DFT results

ωB97M-V/SMD//B3LYP-D4 with 12 explicit outer waters plus a DLPNO-CCSD(T) correction found without them gives the aqueous equilibrium [Ga(NH3)2(H2O)4]³⁺ ⇌ [Ga(NH3)2(OH)(H2O)3]²⁺ + H⁺ (remark: the same calculation in ωB97M-V/SMD missed its lab check; the method's mean absolute error on like measurements is 1.9 log units) a pKa value at 25 °C of 1.6.
r2SCAN+rVV10 predicts that tetrakis(dimethylamido)hafnium adsorbed on a full inhibitor layer of butanal (bound by butanal + H* → C4H9O*; 3.0 per nm²), less one molecule per cell, on hydroxylated m-ZrO2(-111) with 4.5 bridging OH/nm² (lateral cell area: 1.33 nm²) has a shortest distance from the molecule's N to the surface's Zr of 2.37 Å, a shortest distance from the molecule's Hf to the surface's O of 2.30 Å, an elevation of the precursor's Hf above the highest non-hydrogen atom of the undisturbed layer of -1.9 Å and a Q_Bader(adsorbate) of 0.09 e.
r2SCAN ΔSCF on r2SCAN+rVV10 geometries gives a Hf atom (in Cl3Hf; bonded to 3 Cl, and to As of the surface) of the adsorbed product of the step HfCl4 → HfCl3* + Cl* on bare GaAs(110) (coverage 0.74 per nm²) (remark: not checked against measurements; the product may have lower forms; less sure for a transition metal in a compound) a Hf 4f7/2 CLS in the initial-state approximation, relative to Hf bonded to 4 Cl in an isolated HfCl4 molecule of 0.22 eV.
r2SCAN+rVV10 predicts that zinc blende GaN with Ca on 12.5% of the cation sites and compensating vacancies on 4.17% of the N sites (stress-free, one quasi-random Ga42Ca6N46 cell) has an average Bader charge of Ga of 1.61 e, an average Bader charge of Ca of 1.44 e and an average Bader charge of N of -1.66 e.
PBE0-D3(BJ)/SMD//B3LYP-D4 predicts that the aqueous cleavage of the Si-Ge bond of SiH2(GeH3)-GeH3 (a cluster model of SiGe) by HCl (3 further explicit waters, etchant at 1 mol/L, its parts already together, direct path with no adduct) (remark: this method missed its lab check; rough, as its top isn't a saddle; ωB97M-V's barriers for Ge and SiGe are far above those from measured etch rates) has a Gibbs energy of activation at 25 °C taken as the largest increase from the reactants or any preceding minimum of 118.2 kJ mol⁻¹ and a log10(k_Eyring/s⁻¹) per bond at 25 °C with 1 mol/L pre-associated etchant of -7.9.
r2SCAN-D4 on a saddle from the learned potential OrbMol-v2 gives the gas-phase protolysis IrH(CO)4 + HCl → IrCl(CO)4 + H2 (remark: not checked against measurements; DFT didn't confirm this saddle) a singlet transition-state energy without ZPE relative to the free reactants of 156.1 kJ mol⁻¹.
r2SCAN+rVV10 gives a surface Si atom (bonded to 4 Si; 2.4 Å below the surface's top heavy atom; one of 9 alike) of F-terminated Si(111) (one F per top-layer Si atom) (remark: an idealized termination) a shortest Si-Si bond distance of 2.34 Å and a longest Si-Si bond distance of 2.36 Å.
LAK on r2SCAN geometries gives Cd-doped InP (F-43m, 6.1×10²⁰ cm⁻³, 3.12% of In sites substituted) (ordered neutral dopants, r2SCAN+rVV10 lattice parameters of the pristine host, spin-orbit coupling neglected) (remark: not checked against measurements) a free holes per dopant of 1.
r2SCAN with semicore states gives an O atom (bonded to 1 In and 3 Zn at 1.92 to 2.24 Å) in InGaZnO4 (amorphous) (non-defective cell, melt-quench realization 1) (remark: such values missed their lab check; a learned potential made the glass) a ¹⁷O QCC (C_Q) of -1.72 MHz.
r2SCAN+rVV10 predicts that Al(NMe2)3 adsorbed on Ru(0001), with a full layer of H in fcc hollows (adsorbed as the whole molecule, 0.99 per square nanometre) (remark: not checked against measurements; counts from the monomer, though the vapour can be largely dimers; a bond of the surface opens) has an E_ads (negative for stable adsorption) of -1.19 eV.
GGA-PBEsol predicts that Ti-doped monoclinic HfO2 (P21/c) with 12.5% of cation sites substituted (σ = 0, single SQS configuration, Hf28Ti4O64) (remark: not checked against measurements) has a mean high-frequency relative permittivity of 5.24.
r²SCAN gives H at the Σ5 (310)[001] symmetric tilt grain boundary in bcc Mo (interstitial, 3.19 solute atoms per nm²) a shortest H-Mo contact of 1.99 Å, a Bader charge on the hydrogen solute of -0.45 e and a solute-induced expansion normal to the boundary (relative to the clean boundary) of 0.03 Å.
rev-vdW-DF2 predicts that W_Mo–H_ad defect pair in a free-standing trigonal-prismatic (2H) MoSe2 monolayer (remark: the same atoms are lower as another defect; such values missed their lab check) has a (1+/0) donor level above the valence band of 0.69 eV, a (1+/0) donor level below the conduction band of 0.81 eV, a charge-state transition energy E(+1/0) on the absolute vacuum scale of -4.85 eV, a (0/1−) acceptor level above the valence band of 1.30 eV, a (0/1−) acceptor level below the conduction band of 0.19 eV and a charge-state transition energy E(0/-1) on the absolute vacuum scale of -4.23 eV.
PBE0-D3(BJ)//ωB97X-D3(BJ) gives the gas-phase electron-impact dissociative ionization Co(CO)2(NO)(NH3) + e⁻ → NO⁺ + Co(CO)2(NH3) + 2e⁻ (remark: not checked against measurements) a thermodynamic energy threshold E_thr at 0 K of 11.55 eV.
scalar-relativistic Hartree-Fock predicts that an isolated pair of neutral Ar and Ta atoms (lowest electronic state found, relative to the separate atoms) (remark: not checked against measurements) has an interaction energy ΔE_int at 0.7 Å of 579.3 eV, an interaction energy ΔE_int at 0.8 Å of 357.9 eV and an interaction energy ΔE_int at 0.9 Å of 226.3 eV.
PBE0-D3(BJ)/SMD//B3LYP-D4 gives aq. HO2⁻ oxidation of Si(SiH3)2(OH)-SiH3 (Si-Si bond, Si cluster model) (6 additional explicit water molecules, 1 M etchant, stepwise oxidation) (remark: this method missed its lab check) a Gibbs energy of activation at 25 °C taken as the largest increase from the reactants or any preceding minimum of 45.2 kJ mol⁻¹ and a log10 of the per-bond transition state theory rate in s⁻¹ at 25 °C in 1 M etchant of 4.9.
HSE06 gives an O vacancy near an interface of the HfO2/SiO2/Si(001) stack (2.1 Å into the amorphous SiO2 from interface 2, the first interface of SiO2 with HfO2, at a site bonded to 2 Si) (remark: one site in one model; one charge is only metastable; includes a wider rearrangement of the stack; this method missed its lab check; includes rebonding) a 1D configuration coordinate offset ΔQ, charge states +2/0 of 27.3 amu^½ Å.
r2SCAN+rVV10 gives a 3-layer stack of GaSe in AbbA BccB AbbA stacking (site order: bottom to top, uppercase = anion) (remark: not checked against measurements) an interlayer binding energy per interface of 14.96 meV/Å^2, a ΔV (top vacuum − bottom vacuum) of 0.0 mV and an out-of-plane 2D polarization (positive upward) of 0.000 pC/m.
r²SCAN predicts that vacancy-assisted Ru migration in V2N (P-31m) (V-site substitutional–vacancy pair, vacancy also on the V site) (remark: not checked against measurements) has an impurity–vacancy binding energy (positive if attractive) of 0.41 eV.
DD-r2SCAN predicts that the v_O-v_O associate in bixbyite In2O3 (net magnetization 1 μB (q = +3), 0 μB (q = +2), metastable geometry for q = +3) (remark: one charge is never the lowest (negative U); the pair isn't bound at some charges; from an extrapolated curve; such barriers missed their lab check, and real ones can be far lower) has a classical thermal barrier for electron capture from the 1D configuration-coordinate model, starting charge state +3 of 0.61 eV.
B3LYP-D4/C-PCM gives HBr-mediated In–P bond scission in the InP model cluster In(OH)2(H2O)-PH2 in water (pathway with the new ligand coordinating to the metal first, 3 additional explicit waters, preformed etchant complex at 1 mol/L) (remark: this method missed its lab check; a lower path may exist; the metal has fewer neighbors than in many solids, so may react far more easily than its film; the metal may hold too few waters; ωB97M-V's barriers on metals are below measured ones) a free-energy increase ΔG at 25 °C between the two states identified by ωB97M-V as setting the barrier of 149.4 kJ mol⁻¹.
r2SCAN+rVV10 gives one Sb atom on free-standing monolayer 1H-WS2 with one S vacancy in the upper face (at the transition state for passing through) a sheet deformation energy of 10.26 eV.
RPBE gives an Ir_Mo center in alpha-MoSi2 (I4/mmm) (remark: not checked against measurements) a V_rel of -0.2 Å^3, a strain derivative of the formation energy under tensile biaxial strain in the (001) plane of -40 meV/% and a strain coefficient of the formation energy for uniaxial stress along [100], tension positive of -15 meV/%.
r2SCAN+rVV10 predicts that 4H-SiC(0001), with one H on each top Si atom, after replacing 12.2 H per nm² by F (lateral cell area of 0.98 nm²) (remark: a rebuilt layer, which a real surface needn't reach; on the hexagonally stacked one of this polytype's two terraces; this method missed its lab check on level shifts) has a vacuum-referenced VBM of the slab's upper half of -8.71 eV and an E_CBM − E_vac for the slab's top half of -5.88 eV.